BaBr6HgNp (space group P312, No. 149), 237Np nuclear gamma resonance (NGR) spectrum / r²SCAN+rVV10 / Np IS vs. NpAl2 0.00 mm/s
Br8CeLiSn2 (space group P2/m, No. 10) / r²SCAN+U / m(Ce) 1.01 μ_B
paracostibite (cobalt antimony sulfide) / r2SCAN meta-GGA / ⟨q_Bader⟩(Co) 0.24 e / ⟨q_Bader⟩(Sb) 0.48 e / ⟨q_Bader⟩(S) -0.73 e
BiHoK2S4 (space group P2/m, No. 10) / r²SCAN+rVV10 / electron DOS mass m_de 0.66 m_e / effective conduction band density of states (300 K) 1.4e+19 per cm³ / CB1–CB2 separation 0.37 eV / hole effective mass 1.1 m_e / hole density-of-states effective mass 2.1 m_e / valence-band effective DOS at 300 K 7.6e+19 per cm³
C14H8O2 (space group P2_1/c, No. 14) / r²SCAN+rVV10 / electron DOS mass m_de 9.5 m_e / effective conduction band density of states (300 K) 7.3e+20 per cm³ / CB1–CB2 separation 0.00 eV / hole effective mass 8.2 m_e / hole density-of-states effective mass 7.6 m_e / valence-band effective DOS at 300 K 5.3e+20 per cm³
C6H8O4 (space group P-1, No. 2) / r²SCAN+rVV10 / electron DOS mass m_de 6.6 m_e / effective conduction band density of states (300 K) 4.3e+20 per cm³ / CB1–CB2 separation 2.90 eV / hole effective mass 5.1 m_e / hole density-of-states effective mass 4.5 m_e / valence-band effective DOS at 300 K 2.4e+20 per cm³
La5S8 (space group I-4, No. 82) / r²SCAN+rVV10 / N(E_F) 0.57 per eV per atom
Ac6O12Tc (space group R-3, No. 148) / r2SCAN meta-GGA / number of electrons in occupied 6d states per Ac atom 1.0 / mean energy of the filled actinium 6d states measured from the valence band edge -3.01 eV / number of electrons in occupied 5f states per Ac atom 0.4 / mean energy of the filled actinium 5f states measured from the valence band edge -2.38 eV / number of electrons in occupied 4d states per Tc atom 4.3 / mean energy of the filled technetium 4d states measured from the valence band edge -5.10 eV
Ba6Ru3O12Cl2 (space group P-3m1), 99Ru Mössbauer spectrum / r2SCAN meta-GGA / mean isomer shift δ with respect to metallic ruthenium -0.03 mm/s
GeNTi3 (space group Cmcm, No. 63) / r2SCAN meta-GGA / bare conduction-electron plasma energy E_p 3.26 eV / lowest bare plasma energy over all polarisations 2.20 eV / energy of the lowest plasmon mode 16.83 eV / opaque-surface solar absorptance α_sol 46 % / T_vis of a 10 nm film 29 % / width of the energy range where the principal components of Re ε differ in sign 0.00 eV
Zr(SeO3)2 (space group P21/c) / r2SCAN meta-GGA / shear modulus 22.0 GPa / Young's modulus 55.7 GPa / Poisson ratio (ν) 0.27 / crystal density 4.00 g/cm³ / bulk modulus B 30.7 GPa / universal anisotropy index A^U 5.3 [observed: Zr(SeO3)2 (phase not stated): density 4.3 g/cm³]
As2K4Se5 (space group P2_1/c, No. 14) / r²SCAN+rVV10 / volume per atom 31.8 Å^3/atom